DFT results

## LiCu3 (Pm-3m)
PBEsol results
Voigt–Reuss–Hill shear modulus: 44.55 GPa
Young's modulus E in the Hill approximation: 118.0 GPa
elastic constant C11: 140.3 GPa
elastic constant C12: 97.32 GPa
elastic constant C44: 72.24 GPa
Poisson's ratio from the Hill-averaged bulk and shear moduli: 0.324